Computed values

gold indium antimonide (Au<sub>7</sub>In<sub>6</sub>Sb<sub>2</sub>) (P-3m1, trigonal), neutral vacancy on the indium sublattice (V<sub>In</sub>) (site 3 of 3), 45-atom simulation cell by HSE => DOS near E<sub>F</sub> (about ±0.4 eV) 0.338 states/eV per atom